DFT results

crystal	system	functional	remark	length of the shortest silicon–oxygen bond [Å]	max. Si-O bond distance [Å]	Si–Si bond distance to the adsorbed species [Å]
α-cristobalite SiO2(101) surface with 4.9 single silanol groups per nm²	surface Si atom (bonded to 3 O, and to Si of the adsorbate; 1.7 Å below the adsorbate-free surface's top heavy atom) beside reacted SiF2 (turned into F2HOSi (with OH from the slab, on Si)), 0.61 nm⁻² coverage	r2SCAN+rVV10	other products may be lower	1.62	1.63	2.34